Computed values

compound; symmetry; theory; remark; calculated electron–hole binding energy counted in the optical gap E_opt [eV]
Ca1 In2 Se4; R-3m; the Wannier-Mott model (on r²SCAN's masses and permittivity); by the Wannier-Mott model; 0.04
orthorhombic Pr2SiO4Te; -; the Wannier-Mott model (on r²SCAN's masses and permittivity); "by the Wannier-Mott model; 4f levels left out"; 0.18